First-principles data

Q: What does r²SCAN+rVV10 give for the (01-11) surface of Hf2(CN2)N2 (P-3m1)?
A: The electron affinity E_ea calculated with a semilocal XC functional is 2.98 eV and the ionisation energy I at the semilocal level is 5.79 eV.